First-principles data

Task: estimate the HSE06 result for a substitutional phosphorus impurity at the silicon site in beta-trisilicon tetranitride (P63/m, no. 176) (charge -2, spin 1/2, about C1 symmetry, nucleus: N with 2 Si at 1.73 Å and 1 P at 1.76 Å, 1.76 Å from the atom with the most spin) (remark: this charge is never the stable one).
Answer: smallest-magnitude principal value of the ¹⁴N hyperfine tensor -1.31 MHz, intermediate-magnitude principal value of the ¹⁴N hyperfine tensor -1.78 MHz, ¹⁴N hyperfine A-tensor eigenvalue with the largest absolute value 6.24 MHz and core-polarization contribution to the ¹⁴N isotropic hyperfine coupling constant -2.17 MHz